First-principles data

## dimerized (100) surface of Si0.5Ge0.5 with (2×1) periodicity and one chlorine atom adsorbed on each dimer atom, surface Ge atom (bonded to H and 3 Si; 2.0 Å below the adsorbate-free surface's top heavy atom) beside reacted SiH3(NiPr2) (split into C6H16ClNSi (with Cl from the slab, with no bond to the surface) and H (on Ge)), 0.82 nm⁻² coverage
HSE06 ΔSCF on r2SCAN+rVV10 geometries results
remark: its lab check passed, but had no case like this; one random arrangement of the alloy; a 3p hole stands in for the 3d one; other products may be lower
core-level Ge 3d5/2 binding energy (from the vacuum level of the adsorbate-free surface, calibrated to one measured line): 35.22 eV
core-level Ge 3d5/2 binding-energy shift (relative to the substrate's own line): 0.10 eV

## unpassivated germanium (100) in the p(2×2) tilted-dimer structure, surface Ge atom (bonded to 3 Ge, and to C of the adsorbate; 0.6 Å below the adsorbate-free surface's top heavy atom) beside intact adsorbed CF3COOH, 0.78 nm⁻² coverage
PBEsol ΔSCF on r2SCAN+rVV10 geometries results
remark: a 3p hole stands in for the 3d one
core-level Ge 3d5/2 binding energy (from the vacuum level of the adsorbate-free surface, calibrated to one measured line): 33.80 eV
core-level Ge 3d5/2 binding-energy shift (relative to the substrate's own line): -0.02 eV